Calculated properties

With r2SCAN, we obtain for AlPdLi2 [F-43m] a shear modulus of 33 GPa and a Young's modulus of 85 GPa.

With r2SCAN, we obtain for the SnGaMg5 (10-1) surface [C2/m] (remark: on (10−1), nearest to Mg) a barrier to splitting gaseous H2 in r2SCAN of 0.668 eV and a transition-state energy for splitting H2 in r2SCAN of 0.67 eV.

Calculations on rutile TiO2 [P42/mnm] with r2SCAN+U yield a net magnetic moment of 0.00 μB per atom.

With r2SCAN, we obtain for W12NbSc7O48 [P1] a volume of 18.4 Å³ per atom.